Simulation summary

Calculations on Te substituting for Bi in CaCuBi (P63mc) (1 in 8) with DFT-PBEsol yield a substitution energy of -0.31 eV.

Calculations on the (110) surface of tetragonal Sc5As4Se (I4/m, no. 87) (12.1-Å-thick slab) with r2SCAN+D3(BJ)-ATM yield a theoretical bandgap of 0.00 eV.

Calculations on a neutral vacant Y site (next to 2 B and 4 Se) in tetragonal Y5BSe4 (I4/m, no. 87) (relative to the pure elements, supercell of 40 atoms) with DFT-PBEsol yield an E_f of 3.48 eV.

Calculations on a neutral vacant Mg site (site 1 of 2) in orthorhombic Mg3Ga (Pmmn, no. 59) (supercell of 32 atoms, under gallium-rich conditions) with DFT-PBEsol (remark: doubtful: the cell, or its vacuum, may be too small for this result) yield an E_f of 0.13 eV.

With DFT-r2SCAN, we obtain for K on the Ca site in CaO (1-in-16 replacement) a total spin moment ms of the cell of 0.998 Bohr magnetons and a maximum local spin moment of 0.128 Bohr magnetons.

With v2-sregTM, we obtain for the (110) surface of cubic Ba2AuCu (Fm-3m, no. 225) (11.0-Å-thick slab) an E_vac − EF of 2.38 eV.

With DFT-r2SCAN, we obtain for LiNbO3-type ZnSnO3 (R3c) a theoretical bandgap of 1.90 eV. As measured, ZnSnO3 (R3c) has a band gap of 3.4 eV.

With DFT-r2SCAN, we obtain for neutral interstitial S in rhombohedral Y2MnZrS6 (R3, no. 146) (30-atom simulation cell) a maximum host-atom displacement of 0.749 angstrom.

With MACE-MPA-0+D3(BJ) (machine-learned potential), we obtain for neutral interstitial As in orthorhombic Ga2Al2PAs3 (Fmm2, no. 42) (relative to the pure elements, supercell of 40 atoms) an E_f of 2.80 eV.

Calculations on tetragonal CrIr5 (P4/mmm, no. 123) with DFT-PBEsol yield a V/N of 13.6 Å^3/atom.

Calculations on the (100) surface of tetragonal LaRu2GeSi (I4mm, no. 107) (6.3-Å-thick slab) with DFT-PBEsol yield an electronic density of states near the Fermi level (within about 0.2 eV) of 0.693 states/eV per atom.

Calculations on Mn substituting for Cu in stannite Cu2HgSnSe4 (I-42m) (1 in 8) with r2SCAN+rVV10 yield a substitution energy of -0.55 eV.

With rev-vdW-DF2, we obtain for Br on the Te site in trigonal W4SSe6Te (P3m1, no. 156) (1-in-4 replacement) a substitution energy of 0.01 eV.

With DFT-HSE06, we obtain for As on the P site (9-fold site) in hexagonal CrNiP (P-62m, no. 189) (1-in-9 replacement) (remark: doubtful: it includes the strain energy of another functional's geometry) a substitution energy of 0.74 eV.

Calculations on As on the S site in cubic Cu3SbS4 (P-43m, no. 215) (6.25% As-doped) with DFT-r2SCAN yield an electronic density of states near the Fermi level (within about 0.4 eV) of 0.359 states/eV per atom.

With DFT-r2SCAN, we obtain for Ba2As5P (Cm) a harmonic mean of the directional hole effective masses of 0.559 m_e, a GH of 22.20 GPa, an E_VRH of 56.20 GPa, a ΔE_mix vs. C2/m BaP3 and C2/m BaAs3 of 6.628 meV atom⁻¹, a Hill-averaged Poisson ratio of 0.266 and a polycrystalline P-wave velocity of 3.704 km s⁻¹.

With DD-r2SCANH, we obtain for neutral antisite Hf on the Sn sublattice (site 1 of 2) in tetragonal HfZrSn2S8 (I-4m2, no. 119) (24-atom simulation cell) a theoretical widest DOS gap near the Fermi level EF of 2.410 eV and a theoretical energy separation between the highest filled and lowest empty states of 2.410 eV.

With MACE-MPA-0 (machine-learned potential), we obtain for monoclinic ordered Cd0.25Hg0.75O (Pm, no. 6) (remark: doubtful: it includes the strain energy of another functional's geometry) an E_f of -0.54 eV atom⁻¹.

Calculations on Ti4Ag2Al9Fe (Cm) (far pair) with DFT-r2SCAN (remark: doubtful) yield an energy of the pair relative to the two isolated defects of 0.400 eV.

With DFT-r2SCAN, we obtain for Sb on the Pd site (9-fold site) in orthorhombic Pd3S (Cmcm, no. 63) (1-in-24 replacement) an a of 7.516 angstrom, a b lattice parameter of 5.369 angstrom, a unit-cell edge length c of 6.379 angstrom, a mean distance between the dopant and its 2 nearest neighbours of 2.704 angstrom and a lattice volume change on a per-atom basis of 1.938 %.

Calculations on the (100) surface of tetragonal MnFeAl (P4/nmm, no. 129) (11.2-Å-thick slab) with DFT-PBEsol yield an E_vac − EF of 3.84 eV.

Calculations on monoclinic Ag2ZnSiO4 (Pc, no. 7) with DFT-PBEsol yield a theoretical widest DOS gap near the Fermi level EF of 0.559 eV and a theoretical energy separation between the highest filled and lowest empty states of 0.559 eV.

Calculations on orthorhombic KBa2BiO5 (Immm, no. 71) with HISS+SOC (remark: doubtful) yield a harmonic mean of the directional hole effective masses of 1.507 m_e.

With DFT-PBEsol, we obtain for orthorhombic MgCoAs (Pnma, no. 62) an electronic density of states near the Fermi level (within about 0.4 eV) of 0.601 states/eV per atom, a GH of 51.72 GPa, an E_VRH of 135.9 GPa, a Hill-averaged Poisson ratio of 0.314, a polycrystalline P-wave velocity of 5.586 km s⁻¹ and a polycrystalline transverse sound velocity of 2.908 km s⁻¹.

Calculations on Ag on the Ti site in ilmenite-type ZnTiO3 (R-3, no. 148) (1-in-8 replacement) with DFT-r2SCAN yield an a of 5.094 angstrom, a unit-cell edge length c of 13.91 angstrom, a mean distance between the dopant and its 6 nearest neighbours of 2.097 angstrom and a lattice volume change on a per-atom basis of 1.172 %.

Calculations on orthorhombic CaAg2SiSe4 (I222, no. 23) with r2SCAN+D3(BJ) yield a theoretical Eg^dir of 0.844 eV.

With DFT-HSE06, we obtain for a (10-10) film of K2AlF6 (about 10 Å thick (on the ordered crystal's own axes), with Cs for the outermost K) an electronic density of states near the Fermi level (within about 0.2 eV) of 0.574 states/eV per atom.

With TASK, we obtain for a neutral vacant Se site (site 1 of 3) in trigonal Mo3VSe3Te5 (P3m1, no. 156) (36-atom simulation cell) an electronic density of states near the Fermi level (within about 0.4 eV) of 0.113 states/eV per atom, a spin polarisation of the electronic states near the Fermi level of 62.20 %, a total spin moment ms of the cell of 5.007 Bohr magnetons and a maximum local spin moment of 2.164 Bohr magnetons.

With DFT-HSE06, we obtain for the (11-20) surface of trigonal HfTiNbN3 (P3m1, no. 156) (9.3-Å-thick slab) an electronic density of states near the Fermi level (within about 0.2 eV) of 0.325 states/eV per atom.

Calculations on the (311) surface of α′-Ag3In (Pm-3m, no. 221) (7.5-Å-thick slab) with WC yield an E_vac − EF of 4.18 eV.

Calculations on Ge on the Si site in orthorhombic PuSi (Pnma, no. 62) (6.25% Ge-doped) with DFT-PBEsol yield an a of 7.847 angstrom, a b lattice parameter of 3.815 angstrom, a unit-cell edge length c of 5.620 angstrom, a mean distance between the dopant and its 2 nearest neighbours of 2.472 angstrom and a lattice volume change on a per-atom basis of 0.521 %.

With DFT-HSE06, we obtain for tetragonal La2Ni2Sn (P4/mbm, no. 127) a theoretical bandgap of 0.00 eV.